Calculated properties

Compound  Symmetry  Functional  Colour CIELAB (L*)  Colour CIELAB (a*)  Colour CIELAB (b*)  Colour CIELAB (C*)
MnAuAl2  No. 123  r2SCAN  79  -3  9  9